First-principles data

Calculations on Zn2Hg3Te5 (space group I-4m2) (on the lattice of Cd2Hg3Te5) with PBEsol yield a c44 of 22.40 GPa, a ν_VRH of 0.262, a longitudinal sound velocity v_l (polycrystalline) of 2.797 km/s, a polycrystalline shear wave velocity of 1.589 km/s and an elastic Debye temperature θ_D of 161.6 K.

With PET-OMat-S (machine-learned potential), we obtain for Mn3Fe3Co2Pd2 (space group P4mm) a c44 of 95.77 GPa, a ν_VRH of 0.354, a longitudinal sound velocity v_l (polycrystalline) of 5.235 km/s, a polycrystalline shear wave velocity of 2.492 km/s and an elastic Debye temperature θ_D of 357.3 K.

Calculations on Mg4LaIn3 (space group P4/mmm) with PET-OMat-S (machine-learned potential) yield a c44 of 25.25 GPa, a ν_VRH of 0.279, a longitudinal sound velocity v_l (polycrystalline) of 3.911 km/s, a polycrystalline shear wave velocity of 2.164 km/s and an elastic Debye temperature θ_D of 240.1 K.

With PBEsol, we obtain for Ca5Cd4Al (space group P4/mmm) a c44 of 35.19 GPa, a ν_VRH of 0.238, a longitudinal sound velocity v_l (polycrystalline) of 3.975 km/s, a polycrystalline shear wave velocity of 2.330 km/s and an elastic Debye temperature θ_D of 258.3 K.

Calculations on Ti2CrRuN4 (space group P-6m2) with SevenNet-l3i5 (machine-learned potential) yield a c44 of 16.79 GPa and a ν_VRH of 0.398.

With MACE-MPA-0 (machine-learned potential), we obtain for Fe2Se3 (iron(III) selenide) (space group R-3) a c44 of 36.26 GPa, a ν_VRH of 0.174, a longitudinal sound velocity v_l (polycrystalline) of 3.352 km/s, a polycrystalline shear wave velocity of 2.105 km/s and an elastic Debye temperature θ_D of 266.6 K.

With MACE-MPA-0 (machine-learned potential), we obtain for Nb4Al2BC (space group P312) a c44 of 102.0 GPa, a ν_VRH of 0.268, a longitudinal sound velocity v_l (polycrystalline) of 6.473 km/s, a polycrystalline shear wave velocity of 3.646 km/s and an elastic Debye temperature θ_D of 488.8 K.

With SevenNet-0 (machine-learned potential), we obtain for Fe7Ir (space group I4/mmm) a c44 of 84.62 GPa, a ν_VRH of 0.405, a longitudinal sound velocity v_l (polycrystalline) of 5.309 km/s, a polycrystalline shear wave velocity of 2.123 km/s and an elastic Debye temperature θ_D of 309.7 K.

Calculations on ordered Cd0.8Hg0.2Se0.4Te0.6 (space group R3m) with PET-OMAD-S (machine-learned potential) yield a c44 of 11.29 GPa, a ν_VRH of 0.360, a longitudinal sound velocity v_l (polycrystalline) of 3.159 km/s, a polycrystalline shear wave velocity of 1.477 km/s and an elastic Debye temperature θ_D of 156.3 K.

With PET-OMAD-S (machine-learned potential), we obtain for NiAs-type niobium monosulfide (space group P63/mmc) a c44 of 189.9 GPa, a ν_VRH of 0.260, a longitudinal sound velocity v_l (polycrystalline) of 6.768 km/s, a polycrystalline shear wave velocity of 3.857 km/s and an elastic Debye temperature θ_D of 516.0 K.

Calculations on Co4PtPd2Ni3 (space group P4mm) with MACE-MPA-0 (machine-learned potential) yield a c44 of 116.2 GPa, a ν_VRH of 0.311, a longitudinal sound velocity v_l (polycrystalline) of 5.380 km/s, a polycrystalline shear wave velocity of 2.814 km/s and an elastic Debye temperature θ_D of 403.8 K.

With r²SCAN, we obtain for In6P2AsSb3 (space group P3m1) a c44 of 20.64 GPa, a ν_VRH of 0.296, a H_V (empirical estimate) of 3.658 GPa, a longitudinal sound velocity v_l (polycrystalline) of 3.953 km/s, a polycrystalline shear wave velocity of 2.129 km/s and an elastic Debye temperature θ_D of 225.6 K.

Calculations on Mn3PO7 (space group R3m) with SevenNet-0 (machine-learned potential) yield a c44 of 15.22 GPa, a ν_VRH of 0.443, a longitudinal sound velocity v_l (polycrystalline) of 5.510 km/s, a polycrystalline shear wave velocity of 1.768 km/s and an elastic Debye temperature θ_D of 259.5 K.

Calculations on Sr6CTeCl6 (space group P4/mmm) with r²SCAN yield a c44 of 13.01 GPa, a ν_VRH of 0.249, a longitudinal sound velocity v_l (polycrystalline) of 4.276 km/s, a polycrystalline shear wave velocity of 2.471 km/s and an elastic Debye temperature θ_D of 258.5 K.

Calculations on ordered Ba0.5Ca0.5AgAs (space group P-3m1) with PBEsol yield a c44 of 31.57 GPa, a ν_VRH of 0.255, a longitudinal sound velocity v_l (polycrystalline) of 4.023 km/s, a polycrystalline shear wave velocity of 2.307 km/s and an elastic Debye temperature θ_D of 264.3 K.

With PET-OMat-S (machine-learned potential), we obtain for Ta2Ga (space group I4/mmm) a c44 of 101.1 GPa and a ν_VRH of 0.284.